CuAlCr4S8 (F-43m), pressure: 9 GPa
functional: DFT-PBE
computed band gap: 0.00 eV